Q: What does r2SCAN+rVV10 give for Ni2RhTe6 (P-31m)?
A: The interband imaginary permittivity ε″ at 3 eV is 9.2 and the interband imaginary permittivity ε″ at 5 eV is 5.3.

Task: estimate the r2SCAN result for Ta6GaSb (Pm-3).
Answer: interband imaginary permittivity ε″ at 0.5 eV 64, interband imaginary permittivity ε″ at 0.75 eV 32, interband imaginary permittivity ε″ at 1 eV 27, interband imaginary permittivity ε″ at 1.25 eV 26, interband imaginary permittivity ε″ at 1.5 eV 29 and interband imaginary permittivity ε″ at 2 eV 27

Q: What does r2SCAN give for LaRu2PdGa4 (R-3m)?
A: The interband imaginary permittivity ε″ at 3 eV is 11 and the interband imaginary permittivity ε″ at 5 eV is 6.3.

Task: estimate the r2SCAN result for Sr2Cu3SnGe4 (P-4m2).
Answer: interband imaginary permittivity ε″ at 0.5 eV 57, interband imaginary permittivity ε″ at 0.75 eV 26, interband imaginary permittivity ε″ at 1 eV 21, interband imaginary permittivity ε″ at 1.25 eV 15, interband imaginary permittivity ε″ at 1.5 eV 15 and interband imaginary permittivity ε″ at 2 eV 18

Q: What does r2SCAN+rVV10 give for PrPdSb2 (P4/nmm)?
A: The interband imaginary permittivity ε″ at 0.5 eV is 94, the interband imaginary permittivity ε″ at 0.75 eV is 47, the interband imaginary permittivity ε″ at 1 eV is 35, the interband imaginary permittivity ε″ at 1.25 eV is 25, the interband imaginary permittivity ε″ at 1.5 eV is 15 and the interband imaginary permittivity ε″ at 2 eV is 10.

Q: What does r2SCAN give for La2Pd6AsP (Pmmn)?
A: The interband imaginary permittivity ε″ at 3 eV is 10 and the interband imaginary permittivity ε″ at 5 eV is 7.1.

Q: What does r2SCAN give for LaAg3Ti4O12 (Im-3)?
A: The interband imaginary permittivity ε″ at 3 eV is 4.8 and the interband imaginary permittivity ε″ at 5 eV is 5.4.

Q: What does r2SCAN give for Pd3Ge (I4/mcm)?
A: The interband imaginary permittivity ε″ at 0.5 eV is 66, the interband imaginary permittivity ε″ at 0.75 eV is 56, the interband imaginary permittivity ε″ at 1 eV is 51, the interband imaginary permittivity ε″ at 1.25 eV is 42, the interband imaginary permittivity ε″ at 1.5 eV is 38 and the interband imaginary permittivity ε″ at 2 eV is 29.

Task: estimate the r2SCAN result for HfZr4Cu (P4/mmm).
Answer: interband imaginary permittivity ε″ at 0.5 eV 91, interband imaginary permittivity ε″ at 0.75 eV 72, interband imaginary permittivity ε″ at 1 eV 45, interband imaginary permittivity ε″ at 1.25 eV 34, interband imaginary permittivity ε″ at 1.5 eV 31 and interband imaginary permittivity ε″ at 2 eV 18

Task: estimate the r2SCAN result for Cu4InGa (F-43m).
Answer: interband imaginary permittivity ε″ at 3 eV 10 and interband imaginary permittivity ε″ at 5 eV 7.0

Task: estimate the r2SCAN result for MgAg4Ga (P4/mmm).
Answer: interband imaginary permittivity ε″ at 3 eV 4.9 and interband imaginary permittivity ε″ at 5 eV 3.5

Q: What does r2SCAN give for TiRhIrGe (I-4m2)?
A: The interband imaginary permittivity ε″ at 0.5 eV is 44, the interband imaginary permittivity ε″ at 0.75 eV is 29, the interband imaginary permittivity ε″ at 1 eV is 22, the interband imaginary permittivity ε″ at 1.25 eV is 26, the interband imaginary permittivity ε″ at 1.5 eV is 22 and the interband imaginary permittivity ε″ at 2 eV is 25.

Task: estimate the r2SCAN+rVV10 result for Sr2Y3Te6 (C2/m).
Answer: interband imaginary permittivity ε″ at 0.5 eV 0.06, interband imaginary permittivity ε″ at 0.75 eV 0.02, interband imaginary permittivity ε″ at 1 eV 0.01, interband imaginary permittivity ε″ at 1.25 eV 0.05, interband imaginary permittivity ε″ at 1.5 eV 0.10 and interband imaginary permittivity ε″ at 2 eV 0.35

Q: What does r2SCAN+rVV10 give for Pt2BiTe (P-3m1)?
A: The interband imaginary permittivity ε″ at 0.5 eV is 41, the interband imaginary permittivity ε″ at 0.75 eV is 35, the interband imaginary permittivity ε″ at 1 eV is 29, the interband imaginary permittivity ε″ at 1.25 eV is 37, the interband imaginary permittivity ε″ at 1.5 eV is 37 and the interband imaginary permittivity ε″ at 2 eV is 27.

Task: estimate the r2SCAN result for La4O2Se3 (C2/m).
Answer: interband imaginary permittivity ε″ at 3 eV 1.7 and interband imaginary permittivity ε″ at 5 eV 6.9

Task: estimate the r2SCAN result for Hf5N4 (R-3m).
Answer: interband imaginary permittivity ε″ at 3 eV 5.4 and interband imaginary permittivity ε″ at 5 eV 3.8

Task: estimate the r2SCAN result for TiNbAs (Pnma).
Answer: interband imaginary permittivity ε″ at 3 eV 16 and interband imaginary permittivity ε″ at 5 eV 9.7

Q: What does r2SCAN give for Ca3Ga9Al2 (Immm)?
A: The interband imaginary permittivity ε″ at 0.5 eV is 89, the interband imaginary permittivity ε″ at 0.75 eV is 42, the interband imaginary permittivity ε″ at 1 eV is 27, the interband imaginary permittivity ε″ at 1.25 eV is 28, the interband imaginary permittivity ε″ at 1.5 eV is 28 and the interband imaginary permittivity ε″ at 2 eV is 32.

Task: estimate the r2SCAN result for TiMo3 (P21/m).
Answer: interband imaginary permittivity ε″ at 3 eV 21 and interband imaginary permittivity ε″ at 5 eV 16

Task: estimate the r2SCAN result for Y4MgAgAl2 (R-3m).
Answer: interband imaginary permittivity ε″ at 0.5 eV 23, interband imaginary permittivity ε″ at 0.75 eV 30, interband imaginary permittivity ε″ at 1 eV 22, interband imaginary permittivity ε″ at 1.25 eV 27, interband imaginary permittivity ε″ at 1.5 eV 28 and interband imaginary permittivity ε″ at 2 eV 20

Task: estimate the r2SCAN result for Ca8Mg2Pd (C2/m).
Answer: interband imaginary permittivity ε″ at 3 eV 3.6 and interband imaginary permittivity ε″ at 5 eV 3.0

Task: estimate the r2SCAN+rVV10 result for Y8ZnTe4Se3 (R-3m).
Answer: interband imaginary permittivity ε″ at 3 eV 4.8 and interband imaginary permittivity ε″ at 5 eV 8.1

Q: What does r2SCAN give for Sc6Sn2Si (P-62m)?
A: The interband imaginary permittivity ε″ at 3 eV is 11 and the interband imaginary permittivity ε″ at 5 eV is 8.6.

Q: What does r2SCAN give for hexagonal YPdAl (P-62m)?
A: The interband imaginary permittivity ε″ at 0.5 eV is 60, the interband imaginary permittivity ε″ at 0.75 eV is 53, the interband imaginary permittivity ε″ at 1 eV is 33, the interband imaginary permittivity ε″ at 1.25 eV is 22, the interband imaginary permittivity ε″ at 1.5 eV is 15 and the interband imaginary permittivity ε″ at 2 eV is 14.

Task: estimate the r2SCAN+rVV10 result for NbSiTe (P4/nmm).
Answer: interband imaginary permittivity ε″ at 0.5 eV 24, interband imaginary permittivity ε″ at 0.75 eV 15, interband imaginary permittivity ε″ at 1 eV 10, interband imaginary permittivity ε″ at 1.25 eV 8.0, interband imaginary permittivity ε″ at 1.5 eV 7.4 and interband imaginary permittivity ε″ at 2 eV 9.2

Task: estimate the r2SCAN result for AgAu4 (Immm).
Answer: interband imaginary permittivity ε″ at 3 eV 6.8 and interband imaginary permittivity ε″ at 5 eV 4.4

Task: estimate the r2SCAN result for MgHfPd (P4/nmm).
Answer: interband imaginary permittivity ε″ at 3 eV 14 and interband imaginary permittivity ε″ at 5 eV 6.8

Task: estimate the r2SCAN result for HfIrAl (P-62m).
Answer: interband imaginary permittivity ε″ at 3 eV 15 and interband imaginary permittivity ε″ at 5 eV 12

Q: What does r2SCAN give for TiMoAs2 (P-3m1)?
A: The interband imaginary permittivity ε″ at 3 eV is 14 and the interband imaginary permittivity ε″ at 5 eV is 12.

Task: estimate the r2SCAN result for Ca3Pd3Ag (Cmcm).
Answer: interband imaginary permittivity ε″ at 0.5 eV 46, interband imaginary permittivity ε″ at 0.75 eV 29, interband imaginary permittivity ε″ at 1 eV 36, interband imaginary permittivity ε″ at 1.25 eV 19, interband imaginary permittivity ε″ at 1.5 eV 15 and interband imaginary permittivity ε″ at 2 eV 11

Q: What does r2SCAN give for Ti2Mo4Si5 (Ibam)?
A: The interband imaginary permittivity ε″ at 3 eV is 18 and the interband imaginary permittivity ε″ at 5 eV is 11.

Task: estimate the r2SCAN result for Nb5GaGe2 (I4/mcm).
Answer: interband imaginary permittivity ε″ at 3 eV 17 and interband imaginary permittivity ε″ at 5 eV 11